First-principles data

HSE06 predicts that Sr6N3ClF2 [P-3m1, trigonal] has a computed energy band gap of 2.65 eV.